Simulation summary

θ-Al$_2$O$_3$, nitrogen–vacancy pair moving on the oxygen sublattice, path: the lowest for long-range travel along one line, charge -1 by r²SCAN (remark: not checked against measurements) -> migration energy 4.49 eV
Al(CH3)3 adsorbed on Al-terminated θ-CuAl2(001) precovered with 1.1 iPr-amd per nm², 1.83 nm² cell, iPr-amd: N,N'-diisopropylacetamidinate by optB88-vdW//rev-vdW-DF2 (remark: the same calculation in rev-vdW-DF2 missed its lab check on clean surfaces) -> adsorption energy (negative values indicate binding) -1.09 eV
aqueous [In(C4H4O6)(OH)(H2O)4], octahedral, singlet, ligand bound by 1 carboxyl O, protonated at alcohol O ×2; ligand, in any protonation state: L-tartrate by B3LYP-D4/C-PCM with no outer waters -> r(O–H) for the most positive H 0.973 angstrom, vibrational ZPE 535.3 kJ mol⁻¹, indium coordination number (CN) 6
dissociation of adsorbed HCOOH to adsorbed HCOO and H on Rh(111) with 1.3 preadsorbed acetylacetonate ligands per nm², 1.57 nm² cell, acac: acetylacetonate by harmonic transition-state theory on RPBE//rev-vdW-DF2 (remark: any barrier to entering the layer is left out) -> log₁₀ of the reaction probability per gas-surface collision at 300 °C, without blocking by the layer -5.5
H-free amorphous silicon oxycarbide (9% C) with one extra Rh atom, charge state +2, averaged over the lowest-energy site in each cell by r²SCAN (remark: the glass is a bond-switching model) -> Bader partial charge of rhodium 0.70 e, net spin moment 1.7 μ_B
bare NiSi(010), in the setting Pnma, whose b is the shortest axis, C atom (bonded to H, 2 C and Ru; one of 5 alike) of intact adsorbed RuCp2, coverage 0.89 per nm² by PBEsol ΔSCF on r2SCAN+rVV10 geometries (remark: its lab check passed, but had no case like this; the thin slab distorts; the surface is metastable, as it has a lower form; partly dissociated, with a bond stretched by over 18%) -> C 1s binding energy (referenced to the Fermi level, calibrated to one measured line) 284.96 eV
bilayer of H-WSTe (Te-W-S from the bottom) on H-WSTe (S-W-Te from the bottom) in AbA BcB stacking, stacking order: bottom → top, anions: uppercase by r2SCAN+rVV10 (remark: not checked against measurements) -> van der Waals gap (distance between facing atomic planes) 3.731 angstrom, electrostatic potential offset between vacuum plateaus (top minus bottom) -17.2 mV, in-plane rigid-layer mode frequency 12.4 1/cm, layer-breathing mode (LBM) frequency for rigid layers 23.2 1/cm, VB splitting at K (top two bands) 35 meV, ⟨φ⟩_top − ⟨φ⟩_bottom (layer averages of the electrostatic potential at the atoms) -14.5 mV
acetylacetone (enol) adsorbed on hydroxylated monoclinic ZrO2(001), with 7.5 bridging OH per nm², not dissociated, surface concentration 0.93E14 cm-2 by ωB97M-V//r2SCAN+rVV10 (remark: not checked against measurements; at best metastable, as a reacted form is lower in r2SCAN+rVV10) -> E$_{ads}$ (negative for stable adsorption) -1.18 eV
Si(100)-(2×1), with one H on each dimer atom, one impact of a neutral 50 eV Ar atom, incident along the normal, on a line that passes 0.35 Å from H 1.4 Å above the top and 0.28 Å from Si at the top, slab at 0 K, depths below the host's highest atom, negative above it by r2SCAN molecular dynamics (remark: one trajectory, not a mean) -> increase in potential energy at t = 23.9 fs 18.34 eV, increase in potential energy at t = 34.4 fs 9.16 eV, increase in potential energy at t = 97.6 fs 29.12 eV, increase in potential energy at t = 192.2 fs 23.98 eV, increase in potential energy at t = 242.8 fs 21.36 eV, increase in potential energy at t = 311 fs 21.04 eV
amorphous Ga2O3, O atom (bonded to 3 Ga; 2.71 Å from the defect) at interstitial H (charge -1; as a hydroxyl; nearest metals Ga at 2.5 Å, Ga at 2.6 Å, Ga at 2.9 Å, Ga at 3.2 Å and Ga at 3.2 Å) by HSE06 on r2SCAN geometries (remark: such values missed their lab check; a learned potential made the glass; it may ionize in a larger cell; metals trap two of the electrons) -> nuclear quadrupole coupling constant C_Q of ¹⁷O 5.77 MHz
Y/V co-substituted Pca2₁ Hf$_{0.5}$Zr$_{0.5}$O$_2$ (Y on 9.38% of cation sites, V on 9.38% of cation sites), σ = 0, Hf$_{13}$Zr$_{13}$Y$_3$V$_3$O$_{64}$ SQS (one configuration), homogeneous P reversal through P4_2/nmc by HSE06 on r2SCAN+rVV10 geometries (remark: not checked against measurements; the polar phase is strongly distorted) -> switching barrier E$_b$ 34.5 meV per formula unit
H-passivated Ge(111) (one H per top Ge atom) in which 7.2 H/nm² have been swapped for F, surface area of 1.25 nm² per cell by r2SCAN+rVV10 (remark: this method missed its lab check on level shifts) -> E$_v$ of the slab's upper half relative to E$_{vac}$ -7.24 eV, lowest unoccupied state in the upper half of the slab, referenced to the vacuum level -6.56 eV
amorphous InGaZnO_x (In/Ga/Zn molar ratio 1/4/1), O atom (bonded to 2 Ga and 1 Zn at 1.80 to 2.14 Å), quenched structure 6, no defects by HSE06 on r2SCAN geometries (remark: such values missed their lab check; a learned potential made the glass) -> nuclear quadrupole coupling constant C_Q of ¹⁷O -4.88 MHz
amorphous InGaZnO_x (In/Ga/Zn molar ratio 4/1/1), O atom (bonded to 3 In; to 4 In without the defect; 3.64 Å from the defect) at an O vacancy holding one H (charge -1; as H on metal; the missing O was bonded to 4 In; nearest metals In at 1.6 Å, In at 2.0 Å, In at 2.3 Å, In at 2.7 Å and In at 3.8 Å) by r²SCAN (remark: not checked against measurements; a learned potential made the glass; it may ionize in a larger cell; metals trap two of the electrons, and in HSE06 such forms are almost never as stable as charge +1; without the cell's charged background, about 0.2 eV higher per unit of positive charge; with the core hole its sign may differ) -> O 1s binding energy shift without final-state effects, relative to the O average in the defect-free film -0.49 eV, O 1s binding energy shift in the initial-state approximation, relative to the same atom without the defect -0.37 eV
clean Si-Co-Si trilayer-terminated CoSi$_2$(111), C atom (in CH3In; bonded to 3 H and In) of reacted InMe3 (split into CH3In (on Co and Si), CH3 (on Co and Si) and CH3 (on Si)), adsorption density 0.91 nm⁻² by PBEsol ΔSCF on r2SCAN+rVV10 geometries (remark: its lab check passed, but had no case like this; other products may be lower) -> C 1s binding energy (referenced to the Fermi level, calibrated to one measured line) 283.73 eV
interstitial O near the Al$_2$O$_3$/Ga-terminated GaAs(001) interface, 1.0 Å into the amorphous Al2O3 from interface 2, the lower cation-terminated (001) face of GaAs against Al2O3, bonded to 1 Al + 2 Ga at charge +2, bonded to 1 Al + 2 Ga at charge -2 by HSE06 (remark: one site in one model; includes a wider rearrangement of the stack; the defect moves or rebonds away from this site; not converged with the cell's size; its depth differs with its charge; this method missed its lab check; includes rebonding) -> mass-weighted structural difference between the equilibrium geometries in charge states +2 and 0 36.8 amu^½ Å
monoclinic HfO$_2$, Ir$_{i}$, charge 0, spin 1/2, about C1 symmetry, nucleus: O with 1 Ir at 2.08 Å and 3 Hf at 2.14 to 2.16 Å, 2.08 Å from the atom with the most spin by HSE06 (remark: this charge is never the stable one) -> ¹⁷O A$_{iso}$ -4.86 MHz, anisotropic ¹⁷O hyperfine coupling constant b (A∥ = a + 2b) -2.38 MHz, C$_Q$(¹⁷O) -4.07 MHz, asymmetry parameter of the electric-field-gradient (EFG) tensor 0.49, Voronoi spin population of the atom 0.014 electrons, p-orbital spin population in the atom's PAW sphere 0.003 electrons
single Se atom on suspended graphene containing a double vacancy by HSE06-D3(BJ) on r2SCAN+rVV10 geometries (remark: r2SCAN+rVV10 missed the one such barrier measured; bonds of the sheet break open; only between two bound sites, not for getting free; partly strain, at r2SCAN+rVV10's lattice constant) -> energy barrier for passing through the sheet from the landing site 0.10 eV
wurtzite AlN, Ag$_{Al}$, charge 0, spin 1, about C1 symmetry, nucleus: Ag with 4 N at 2.12 to 2.17 Å, part of the defect, 2.17 Å from the atom with the most spin by DD-PBE0 on HSE06 geometries -> Voronoi spin population of the atom 0.465 electrons
Lu-substituted polar orthorhombic Hf$_{0.5}$Zr$_{0.5}$O$_2$ with Lu on 6.25% of cation sites and 1.56% of the O sites vacant to compensate it, uniform switching with polar-spacer interchange, (001) film, ε$_{biax}$ = 0%, one quasirandom Hf$_{15}$Zr$_{15}$Lu$_2$O$_{63}$ cell by LDA (remark: the same calculation in r2SCAN+rVV10 missed its lab check; real films switch at far lower fields) -> intrinsic E$_c$ from the steepest slope of the path (forward) 10.3 MV/cm, intrinsic coercive field for backward switching, from the steepest slope of the energy path 9.0 MV/cm
zircon-type HfSiO$_4$, B$_{Si}$-Y$_{Hf}$ complex, charge -1, spin 1/2, about Cs symmetry, nucleus: O with 1 B at 1.49 Å and 2 Hf at 2.21 to 2.45 Å, 2.04 Å from the atom with the most spin by r2SCAN on HSE06 geometries -> Voronoi spin population of the atom 0.464 electrons
vapor-phase conversion of Rh(CH$_2$CHCH$_2$)(CO) into Rh(CH$_2$CHCH$_2$)(NH$_2$)$_2$(CO) via N$_2$H$_4$ oxidative addition by PW6B95-D3(BJ)//ωB97X-D3(BJ) (remark: the same calculation in ωB97M-V missed its lab check on activation energies; spin-contaminated) -> enthalpic barrier at 298 K from infinitely separated reactants along the singlet reaction path 66.3 kJ mol⁻¹
rutile SnO2 (space group P42/mnm), interstitial Hf, in the lowest form on its migration path by r²SCAN (remark: not checked against measurements) -> lowest diagonal component of the elastic dipole tensor in its principal axes, for charge state +4 and a Fermi level at the valence band edge (positive if it swells the crystal) 15.6 eV, elastic dipole tensor, middle principal component, q = +4, E$_F$ at VBM, positive if the defect expands the lattice 18.1 eV, elastic dipole tensor, max. principal value (q = +4, E$_F$ at VBM, > 0 for expansion) 29.1 eV
cluster of 3 silver atoms on the otherwise adsorbate-free (110) face of rutile TiO$_2$, most stable configuration found, no reaction with the surface by r2SCAN+rVV10 (remark: this method missed its lab check; depends on the slab's thickness) -> energy per atom to break the cluster up completely into isolated adatoms on the surface 0.90 eV, detachment energy of one atom to an isolated adatom 1.21 eV, energy per metal atom referenced to the bulk phase of the metal 1.19 eV, per-atom atomisation energy of the adsorbed cluster into gas-phase atoms, leaving the clean slab 1.98 eV
PtAl$_2$ (space group Fm$\bar{3}$m, no. 225), Zn$_{Al}$ by r²SCAN (remark: not checked against measurements) -> Zn impurity formation energy, referenced to bulk Zn and bulk Al 0.84 eV
cubic Y$_2$O$_3$ (space group Ia$\bar{3}$, no. 206), Al$_{Y}$, q = +2, point group C2 by r²SCAN -> average Al–O bond length over 4 bonds to the defect Al 1.838 angstrom, total spin magnetic moment 2 μ_B
2H-WSe$_2$ (space group P6$_3$/mmc, no. 194), N$_{Se}$, 2H polytype, at the measured lattice, charge 0, C3v symmetry, local vibrational mode: the highest of 3 by RPBE -> harmonic vibrational wavenumber 570 1/cm
gaseous ZnMeBr, name: bromo(methyl)zinc by G0W0@ωB97X-D3(BJ)//ωB97X-D3(BJ) (remark: not checked against measurements) -> binding energy of the occupied level numbered 2 from the HOMO, degenerate sets counted once 10.8 eV, binding energy of the occupied level numbered 3 from the HOMO, degenerate sets counted once 12.5 eV, binding energy of the occupied level numbered 4 from the HOMO, degenerate sets counted once 14.2 eV, binding energy of the occupied level numbered 5 from the HOMO, degenerate sets counted once 17.6 eV, binding energy of the occupied level numbered 6 from the HOMO, degenerate sets counted once 17.8 eV, binding energy of the occupied level numbered 7 from the HOMO, degenerate sets counted once 22.4 eV
the reaction Al(CH3)3* → Al(CH3)2* + CH3* on Al/Ir-terminated IrAl(110) precovered with 2.9 PF3 per nm², 1.02 nm² cell by harmonic transition-state theory on RPBE//rev-vdW-DF2 (remark: a bond is so stretched that an adsorbate may be little more than its pieces; an adsorbed state may be short-lived; no saddle, as the path falls straight to the products; the reactant is unbound in this method, so this means little) -> log10 of the forward rate constant in s⁻¹ at 200 °C 12.5, log10 of the forward rate constant in s⁻¹ at 300 °C 12.7, log10 of the forward rate constant in s⁻¹ at 400 °C 12.9
aqueous conversion of [ZnBr2(H2O)2] (tetrahedral, singlet) to [ZnBr2(H2O)4] (octahedral, singlet), equation balanced using liquid H2O by r2SCAN-D4/SMD//B3LYP-D4 with no outer waters (remark: not checked against measurements) -> ΔG° at 25 °C 25.8 kJ mol⁻¹
interstitial N near the a-HfO$_2$/a-In$_3$GaZn$_2$O$_8$ interface, 0.6 Å into the amorphous In3GaZn2O8 from interface 2, bonded to 2 O at charge +3, bonded to 2 Hf + 1 In + 1 O at charge -1 by HSE06 (remark: one site in one model) -> net spin magnetic moment in charge state 0 1 μ_B, N–O bond length, the shortest bond of the N atom, in charge state 0 1.340 angstrom, IAO atomic charge of N for the defect in charge state 0 -0.32 e, largest atomic Hirshfeld spin population, on N, charge state 0 0.65 μ_B
AlCpCl2 adsorbed on Al-terminated NiAl(100) by rev-vdW-DF2 (remark: an adsorbate's ring lies on the surface, and has nearly left its metal; some starts fell apart, so it may be short-lived) -> nearest-neighbour distance from adsorbate Al to surface Al 2.68 angstrom, minimum adsorbate–surface C–Al distance 2.03 angstrom, minimum adsorbate–surface Cl–Al distance 2.31 angstrom, r(Al–C) within the adsorbate 2.00 angstrom, longest carbon-carbon bond length in the adsorbate 1.57 angstrom, longest intra-adsorbate Al-Cl bond length 2.39 angstrom